Calculated properties

LaRuNiAs2 in No. 129, (100) surface plane, thickness t = 8.5 Å / PET-OMat-S (machine-learned potential) / surface energy: 1.1 J/m2
CoCuAl3 in No. 160, neutral vacancy on the Al sublattice (next to 3 Co), 35-atom host supercell, chemical potentials taken from the elemental phases / r²SCAN (remark: doubtful) / formation energy: 1.3 eV
InBiO2, (10-10)-cut slab, thickness: approx. 9 Å, indexing: ordered cell, substitution: Sb for outermost Bi / HSE06 / calculated band gap: 0.0 eV
TiNb3 in No. 225, (110) surface plane, thickness t = 4.6 Å / PBEsol / surface energy: 2.2 J/m2
CaMgCu in No. 129, (100) surface plane, thickness t = 4.2 Å / r²SCAN+D3(BJ) (remark: doubtful) / density of states within about 0.2 eV of the Fermi level: 0.498 states/eV per atom
Na2LiCa6N3Se3 in C2/m / PET-OMAD-S (machine-learned potential) / bulk modulus: 56 GPa
In2Ga4Te5Se in No. 8, free-standing 2D crystal, number of layers: 2 / HSE06+D3(BJ) (remark: doubtful) / electron affinity: 3.4 eV
Y4Pd2Ag in No. 166, (10-11) surface plane, thickness t = 12.6 Å / PBEsol / work function: 3.0 eV
Nb5Se4 in No. 87, Ti replacing Nb (7-fold site), on 1 of 15 sublattice sites / r²SCAN / substitution energy: -1.0 eV
CsKCdPb in Ama2, Ba substituting for K, 12.5% Ba / r²SCAN / lattice constant a: 6.707 Å / lattice constant b: 8.986 Å / lattice constant c: 11.54 Å / mean distance from the doped site to its 15 nearest neighbours: 4.269 Å / change in volume per atom: -0.718 %
YbOs2 in No. 194, neutral vacancy on the Os sublattice (12-fold site), supercell size: 36 atoms / MS-PBEl / density of states within about 0.4 eV of the Fermi level: 0.953 states/eV per atom
Sn4Ge5Si7 in Cm, C substituting for Si (site 1 of 7), 1 in 14 / r²SCAN+rVV10 / substitution energy: 2.1 eV
strontium selenate in No. 88, (001) surface plane, thickness t = 12.1 Å / r²SCAN / ionization energy: 7.5 eV
Sn4S3Se4Te in No. 6, neutral antisite S on the Sn sublattice (next to 4 S and 2 Se), 24-atom host supercell, chemical potentials taken from the elemental phases / r²SCAN+D3(BJ) / formation energy: 2.9 eV
YTaAl in No. 129, (100) surface plane, thickness t = 4.1 Å / vdW-DF / density of states within about 0.2 eV of the Fermi level: 0.927 states/eV per atom
SnGe in No. 194, (0001) surface plane, H-capped slab of thickness 14.1 Å / TM / density of states within about 0.2 eV of the Fermi level: 0.025 states/eV per atom